Calculated properties

Q: What does r2SCAN+rVV10 give for the reaction H2S(g) → SH* + H* (dissociative adsorption; SH goes to the Ga atom and H to the As atom) at two bonded surface atoms (bare Ga and bare As) on unpassivated clean GaAs(110) surface (1.35 nm² surface cell)?
A: The TS distance between the S and Ga atoms that become bonded is 2.37 angstrom, the TS distance between the H and As atoms that become bonded is 1.70 angstrom, the transition-state interatomic distance of the S–H bond broken in the reaction is 1.87 angstrom and the minimum possible magnitude of the imaginary frequency at the saddle point is 832 cm-1.